DFT results

| compound | symmetry | case | theory | remark | result |
|---|---|---|---|---|---|
| Cu2 I4 Mn1 | I-42m, #121 | fixed Cu2CoI4 cell | DFT (PBEsol) | - | average distance from each atom to its closest neighbor 2.570 Å; average of the 4 shortest interatomic distances from the Mn site 2.641 Å |
| Pt2AgAu | P2/m | - | HSE06 hybrid DFT | - | computed band-gap energy 0.0 eV |
| O3 S1 | P6322, #182 | - | TASK | - | computed band-gap energy 0.2 eV |
| Cr1 Ti2 V3 | R-3m, #166 | - | HSE06 hybrid DFT | - | ΔE_f 0.2 eV per atom |
| Al1 N1 Y3 | Pm-3m, #221 | - | r2SCAN meta-GGA | - | ΔE_f -1.1 eV per atom |
| Be4 Ga1 Ir1 | F-43m, #216 | - | DFT-LDA | - | m_h* (harmonic average over directions) 0.234 m₀ |
| ordered Ba0.25Sr0.75CuSb | C2/m, #12 | - | PET-OMat-S (machine-learned potential) | without LO-TO splitting | ω_max(Γ) 176 cm^-1 |
| As1 Na3 Sb2 Sr3 | P-62m, #189 | under 3 GPa | DFT (PBEsol) | doubtful | one-third of the trace of the high-frequency dielectric tensor 9.312; directionally averaged long-wavelength refractive index 3.052 |